Q: What does PET-OMat-S (machine-learned potential) give for a CuCo<sub>4</sub>Sc<sub>5</sub>(110) slab (P4/mmm, No. 123) (4.3 Å thick layer)?
A: The surface energy is 1.31 J/m².

Q: What does TM give for an AuY(100) slab (Cmcm, No. 63) (11.1 Å thick layer) (remark: doubtful: it includes the strain energy of another functional's geometry)?
A: The surface energy is 1.37 J/m².

Task: estimate the TM result for the (100) surface of Nb5SiAs2 (I4/mcm) (10.0 Å film) (remark: doubtful: it includes the strain energy of another functional's geometry).
Answer: surface energy 2.28 J/m²

Task: estimate the LDA result for the (10-10) surface of Ag2V3S6Te (P-62m) (4.7 Å film) (remark: doubtful: it includes the strain energy of another functional's geometry).
Answer: surface energy 1.29 J/m²